First-principles data

| Formula | Symmetry | System | Theory | Result |
|---|---|---|---|---|
| NiIrPt | P4/nmm | 193Ir Mössbauer spectrum | r²SCAN | Ir Mössbauer isomer shift with respect to iridium metal 0.30 mm/s |
| cubic AlZnIrZr | F-43m | 193Ir Mössbauer spectroscopy | r²SCAN | Ir Mössbauer isomer shift with respect to iridium metal 1.03 mm/s; ΔE_Q(Ir) 0.00 mm/s |
| tetragonal IrRh4Ti5 | P4/mmm | 193Ir Mössbauer spectroscopy | r²SCAN | Ir Mössbauer isomer shift with respect to iridium metal 1.35 mm/s |
| CaIr2Zn5 | Immm | 193Ir Mössbauer spectrum | r²SCAN | Ir Mössbauer isomer shift with respect to iridium metal 0.83 mm/s |
| rhombohedral Ga4Ir2RhCa | R-3m | 193Ir Mössbauer spectroscopy | r²SCAN | Ir Mössbauer isomer shift with respect to iridium metal -0.21 mm/s |
| tetragonal IrMnSrAs2 | I-4m2 | 193Ir Mössbauer spectroscopy | r²SCAN | Ir Mössbauer isomer shift with respect to iridium metal -0.61 mm/s |
| orthorhombic IrCa2Si | Amm2 | 193Ir Mössbauer spectroscopy | r²SCAN | Ir Mössbauer isomer shift with respect to iridium metal 1.51 mm/s |
| orthorhombic AlIrCoY2 | Imm2 | 193Ir Mössbauer spectroscopy | r²SCAN | Ir Mössbauer isomer shift with respect to iridium metal 1.88 mm/s |
| tetragonal In2Ir4SrGe4 | I-42m | 193Ir Mössbauer spectroscopy | r²SCAN | Ir Mössbauer isomer shift with respect to iridium metal -0.36 mm/s |
| monoclinic Al3Ir2Mg2 | C2/m | 193Ir Mössbauer spectroscopy | r²SCAN | Ir Mössbauer isomer shift with respect to iridium metal 0.88 mm/s |
| orthorhombic Sn3IrNb12 | Pmmm | 193Ir Mössbauer spectroscopy | r²SCAN | Ir Mössbauer isomer shift with respect to iridium metal 1.57 mm/s |
| hexagonal Ir3Rh3W2 | P-6m2 | 193Ir Mössbauer spectroscopy | r²SCAN | Ir Mössbauer isomer shift with respect to iridium metal 0.66 mm/s |
| CeTcIrSi2 | I-4m2 | 193Ir Mössbauer spectrum | r²SCAN | Ir Mössbauer isomer shift with respect to iridium metal 0.19 mm/s |
| orthorhombic GaIrSr3 | Pmmn | 193Ir Mössbauer spectroscopy | r²SCAN | Ir Mössbauer isomer shift with respect to iridium metal 1.59 mm/s |
| LaIr2Al3 | Cmcm | 193Ir Mössbauer spectrum | r²SCAN | Ir Mössbauer isomer shift with respect to iridium metal 0.38 mm/s |
| monoclinic IrNi2 | C2/m | 193Ir Mössbauer spectroscopy | r²SCAN | Ir Mössbauer isomer shift with respect to iridium metal 0.73 mm/s |
| rhombohedral Ag3IrY4 | R-3m | 193Ir Mössbauer spectroscopy | r²SCAN | Ir Mössbauer isomer shift with respect to iridium metal 1.97 mm/s |
| orthorhombic IrRhMo2 | Pmm2 | 193Ir Mössbauer spectroscopy | r²SCAN | Ir Mössbauer isomer shift with respect to iridium metal 1.26 mm/s |
| TiV5Ir2 | P-4m2 | 193Ir Mössbauer spectrum | r²SCAN | Ir Mössbauer isomer shift with respect to iridium metal 2.35 mm/s |
| cubic IrRuP | F-43m | 193Ir Mössbauer spectroscopy | r²SCAN | Ir Mössbauer isomer shift with respect to iridium metal -0.61 mm/s; ΔE_Q(Ir) 0.00 mm/s |
| orthorhombic AlIr2LaB | Cmcm | 193Ir Mössbauer spectroscopy | r²SCAN | Ir Mössbauer isomer shift with respect to iridium metal 0.80 mm/s |
| hexagonal GaIr3Sc2 | P6_3/mmc | 193Ir Mössbauer spectroscopy | r²SCAN | Ir Mössbauer isomer shift with respect to iridium metal 0.65 mm/s |
| La6Rh2Ir | P21/c | 193Ir Mössbauer spectrum | r²SCAN | Ir Mössbauer isomer shift with respect to iridium metal 3.87 mm/s |
| LaIrCuAl5 | Imm2 | 193Ir Mössbauer spectrum | r²SCAN | Ir Mössbauer isomer shift with respect to iridium metal 1.02 mm/s |
| tetragonal IrRu4Sc5 | P4/mmm | 193Ir Mössbauer spectroscopy | r²SCAN | Ir Mössbauer isomer shift with respect to iridium metal 1.13 mm/s |
| ScIrZn2 | Pmmn | 193Ir Mössbauer spectrum | r²SCAN | Ir Mössbauer isomer shift with respect to iridium metal 0.64 mm/s |
| tetragonal IrRh9Mg2 | P4/mmm | 193Ir Mössbauer spectroscopy | r²SCAN | Ir Mössbauer isomer shift with respect to iridium metal 0.69 mm/s |
| La8Ir3AuTe4 | R-3m | 193Ir Mössbauer spectrum | r2SCAN+rVV10 | Ir Mössbauer isomer shift with respect to iridium metal 3.64 mm/s |
| SrNi2Ir3 | P6/mmm | 193Ir Mössbauer spectrum | r²SCAN | Ir Mössbauer isomer shift with respect to iridium metal 1.46 mm/s |
| monoclinic Ir2Sr2Si2B | C2/m | 193Ir Mössbauer spectroscopy | r²SCAN | Ir Mössbauer isomer shift with respect to iridium metal 1.13 mm/s |
| tetragonal Al2PtIrLa | P4/nmm | 193Ir Mössbauer spectroscopy | r²SCAN | Ir Mössbauer isomer shift with respect to iridium metal 0.52 mm/s |
| Sc5Mg2RuIr2 | P4/mbm | 193Ir Mössbauer spectrum | r²SCAN | Ir Mössbauer isomer shift with respect to iridium metal 2.53 mm/s |